Calculated properties

According to DFT (r2SCAN), the (010) surface of MgCdZn2O4 (Amm2) (11.8 Å film) has a surface formation energy of 2.6 J m-2.
According to MACE-MPA-0 (machine-learned potential), the orthorhombic ordered Sn₀.₅Si₀.₅O₂ (100) surface (Pmn2₁) (slab thickness = 5.9 Å) has a surface formation energy of 0.6 J m-2.
At the rev-vdW-DF2 level, the rhombohedral ordered PbS₀.₅Se₀.₅ (112̄0) surface (R3̄m) (slab thickness = 4.3 Å) (remark: doubtful: it includes the strain energy of another functional's geometry) shows a surface formation energy of 0.4 J m-2.
According to DFT (PBEsol), the monoclinic WMo₆ (110) surface (C2/m) (slab thickness = 4.3 Å) has a surface formation energy of 3.3 J m-2.
At the DFT-LDA level, the (110) surface of CoAgAl2 (P4/mmm) (4.0 Å film) (remark: doubtful: it includes the strain energy of another functional's geometry) shows a surface formation energy of 1.9 J m-2.
At the SevenNet-l3i5 (machine-learned potential) level, the tetragonal AlCu (110) surface (P4/mmm) (slab thickness = 14.0 Å) shows a surface formation energy of 1.2 J m-2.
According to DFT-LDA, the matlockite-type BaFCl (100) surface (P4/nmm) (slab thickness = 4.4 Å) (remark: doubtful: it includes the strain energy of another functional's geometry) has a surface formation energy of 0.4 J m-2.
At the PET-OMAD-S (machine-learned potential) level, the (100) surface of Ga2AlAs2Sb (Pmn21) (6.2 Å film) shows a surface formation energy of 0.6 J m-2.